NaCl-type cerium monotelluride ((001) in-plane biaxial strain of +0.75%) was studied in PBEsol, where its total magnetic moment per atom equals 0.47 μB/atom.
Within PBE, BaPbZr2O6 [#25] is found to have an a of 4.213 angstrom, a unit-cell parameter b of 8.419 angstrom, a c of 4.256 angstrom, a density ρ of 6.854 g/cc, an avg. NN distance rNN of 2.198 angstrom and a shortest Pb–neighbor distance in the first coordination shell of 2.544 angstrom.
Ge2SiN4 [#122] ((001) in-plane biaxial strain of -2%) was studied in PBEsol (remark: doubtful), where its reciprocal of the direction-averaged inverse hole effective mass equals 1.383 mₑ.
CuAsPCl [#156] was studied in r2SCAN+D3(BJ), where its volume equals 18.6 Å^3/atom.
Within AM05, La2YAl3O9 [P-3m1] (+1.6% uniaxial strain along [11-20], other dimensions held) is found to have a reciprocal of the direction-averaged inverse hole effective mass of 0.859 mₑ.
Measurements on TiAl (γ, P4/mmm) find a bulk modulus of 111 GPa. gamma-TiAl [P4/mmm] was studied in PBEsol, where its bulk modulus K equals 120 GPa.
CdZnS2 [#156] ((10-10) in-plane biaxial strain of +2%) was studied in PBEsol, where its reciprocal of the direction-averaged inverse hole effective mass equals 0.422 mₑ, its strain-induced change in total energy equals 5.489 meV/atom and its average of the two in-plane principal stresses (tension taken as positive) equals 2.132 GPa.
Y2ScAlO6 [#123] was studied in PBEsol, where its density ρ equals 5.128 g/cc, its avg. NN distance rNN equals 2.026 angstrom, its a equals 5.379 angstrom, its c equals 3.869 angstrom and its mean Y-site bond distance (CN = 12) equals 2.706 angstrom.
InSc2AlN4 [P-4m2] was studied in r2SCAN, where its C33 equals 178.0 GPa, its C44 equals 71.85 GPa, its νH equals 0.348, its polycrystalline longitudinal sound velocity equals 7.227 km/s, its transverse elastic wave velocity in the polycrystal equals 3.488 km/s and its Debye temperature from elastic constants equals 488.1 K.
full-Heusler VNi2Sn was studied in PBE (remark: not the ground state), where its total magnetic moment per atom equals 0.19 μB/atom.
In the lab, unstrained Ag2O (Pn-3m) shows a band gap of 1.2 eV (300 K). cubic silver oxide [#224] ((110) in-plane biaxial strain of -0.8%) was studied in HSE06 (remark: doubtful: the step to a band edge, which was taken from another method's bands, may not hold here), where its calculated bandgap energy equals 1.21 eV.
WMoO6 [#11] (at 12 GPa) was studied in SevenNet-0 (machine-learned potential), where its volume equals 13.7 Å^3/atom.
S2MoO9 [#65] was studied in PBEsol, where its volume equals 11.3 Å^3/atom.
Within PBE, PdNi3Si2 [#164] (at 6 GPa) is found to have an a of 3.923 angstrom, a c of 5.213 angstrom, a density ρ of 8.093 g/cc, an avg. NN distance rNN of 2.371 angstrom, a shortest Si–neighbor distance in the first coordination shell of 2.266 angstrom and a maximum first-shell bond length around silicon of 2.806 angstrom.
Within PBEsol, HfTi3O8 [#8] ((100) in-plane biaxial strain of -2%) is found to have an electron band mass of 1.62 mₑ.
Within PW91, Ti3Ru5 [Im-3m] (remark: doubtful: it includes the strain energy of another functional's geometry) is found to have a ΔEf of -0.38 eV per atom.
Within PBEsol, InAlSb2 [#46] is found to have an energy relative to the ordered P-4m2 structure of 3.160 meV/atom.
AuAlSb4O12 [#10] was studied in PBE, where its mean Au-site bond distance (CN = 6) equals 2.354 angstrom.
Within r2SCAN, silver(II) oxide [#131] ((001) in-plane biaxial strain of +0.8%) (remark: without LO-TO splitting) is found to have a highest Γ-point phonon frequency of 465 cm⁻¹.
CdZnSSe [Pmm2] (at 1 GPa) was studied in GLLB-SC, where its electron band mass equals 0.14 mₑ.
Zr2SiGe [#47] (at the lattice parameters of Ti2SiGe) was studied in PBEsol, where its avg. NN distance rNN equals 2.614 angstrom and its mean Zr-site bond distance (CN = 12) equals 2.774 angstrom.
Within vdW-DF-cx, a sheet of GeSb2Se4 (remark: doubtful) is found to have an EA of 4.73 eV.
Within PBEsol, Li2CdSiO4 [#12] ((001) in-plane biaxial strain of -2.4%) is found to have an electron band mass of 0.47 mₑ.
Ge2N2O [Cmc21] was studied in HSE06@PBE, where its calculated bandgap energy equals 4.00 eV.
Pb4S3Se [Imma] was studied in PBE, where its reciprocal of the direction-averaged inverse hole effective mass equals 0.109 mₑ.
Within PBE, Ge5Si3 [#156] ((0001) in-plane biaxial strain of +2%) is found to have a volume of 23.3 Å^3/atom.
Within PBEsol, MgZn3O4 [#9] ((001) in-plane biaxial strain of -2%) is found to have a volume of 11.6 Å^3/atom.
Within LDA, Sn4PbGeS6 [#12] is found to have a volume of 22.7 Å^3/atom.
MoAl2 [#141] was studied in PET-OMAD-S (machine-learned potential), where its C11 equals 142.6 GPa, its C12 equals 182.7 GPa, its C13 equals 112.9 GPa, its C33 equals 214.3 GPa and its C44 equals 98.36 GPa.
Within MACE-MPA-0 (machine-learned potential), Mo2Co3Pt3 [Pmmm] is found to have a ΔEf of -0.06 eV per atom.
Pt2CuIn [#123] ([100] axis strained uniaxially by +2%) was studied in PW91, where its calculated bandgap energy equals 0.00 eV.
PtTiN2 [#166] was studied in PW91 (remark: doubtful: it includes the strain energy of another functional's geometry), where its ΔEf equals -0.08 eV per atom.